Simulation summary

[RPBE] cubic Co (cobalt metal) in Fm3̄m, cubic, fluorine interstitial migration, FM, at the highest saddle point for 3D diffusion, F coordinated by 7 Co: shortest F-Co interatomic distance = 1.92 Å, distance between the F atom and the closest Co site of the perfect lattice = 1.47 Å, jump length λ of the fluorine atom = 1.54 Å